Calculated properties

Formula; Symmetry; System; Functional; Remark; Result
In5IrY; No. 123; (001) face, outermost layer a half layer of Ir, subsurface 2 In; DFT-r2SCAN; -; mean of the two principal surface stresses (tension positive) -1.1 N/m
Co2YB2; No. 139; (001) face, outermost layer a half layer of Y, subsurface B; DFT-r2SCAN; -; surface formation energy 2.1 J/m2
Ba2MgSi2O7; P-421m; Al on Si's site; DFT-HSE06; further charges may be stable; "(1+/0) donor level above the valence band 0.82 eV; (1+/0) donor level below the conduction band 5.44 eV; (0/1-) acceptor level above the valence band 1.13 eV; (0/1-) acceptor level below the conduction band 5.14 eV"
Bi3SbS6; No. 11; sulfur vacancy (V_S), on the 2e position, fractional coordinates 0.75, 0.25, 0.2; DFT-HSE06; further charges may be stable; "(2+/0) transition level above the valence band 1.15 eV; (2+/0) transition level below the conduction band 0.38 eV"